At the r2SCAN-D4//ωB97X-D3(BJ) level, gaseous RuO(CH3O)F3 shows a ΔE(singlet → triplet) of 12.3 kJ/mol.